HSE06 predicts that a neutral Cs vacancy in CsPbIrH6 in P3m1 (72-atom cell, from the pure elements) (remark: doubtful: it includes the strain energy of another functional's geometry) has a formation energy of 3.0 eV.
r²SCAN predicts that a neutral H interstitial in ZnO in R3m (32-atom cell) has a calculated maximum bandgap in the neighbourhood of the Fermi energy of 1.060 eV and a calculated energy of the lowest unoccupied state relative to the highest occupied state of 0.000 eV. When undoped ZnO (P63mc) is measured, the band gap is 3.37 eV (300 K).
HSE06 predicts that a neutral As vacancy (site 2 of 3) in GaAl6P4As3 in R3m (42-atom cell) (remark: doubtful) has a total spin moment per cell of 1 μB.
HSE06 predicts that the (110) surface of ZrTi2C3 in I4/mmm (4.4 Å film) (remark: doubtful) has an electron work function of 3.4 eV.
PBEsol predicts that a neutral Sc vacancy (V<sub>Sc</sub>) in ScNb<sub>2</sub>B<sub>6</sub> in P-31m (54-atom cell, from the pure elements) has a formation energy of 4.0 eV.
PBEsol predicts that a neutral Ta vacancy (V<sub>Ta</sub>) (next to 8 Ta) in Ta<sub>3</sub>Mo in Fm-3m (32-atom cell) has a mean density of states in a window of roughly ±0.4 eV centred on E<sub>F</sub> of 1.071 states/eV per atom.
r²SCAN-L predicts that a neutral Al vacancy (site 3 of 3) in TiRh6Al5 in Cmmm (36-atom cell) has a mean density of states in a window of roughly ±0.4 eV centred on E<sub>F</sub> of 0.325 states/eV per atom.
HSE06 gives substitutional Li on the Zn site (Li<sub>Zn</sub>) (site 4 of 4) in Be<sub>2</sub>Zn<sub>4</sub>SeTe<sub>5</sub> in Cm (1 in 12) a calculated maximum bandgap in the neighbourhood of the Fermi energy of 2.137 eV and a calculated energy of the lowest unoccupied state relative to the highest occupied state of 0.000 eV.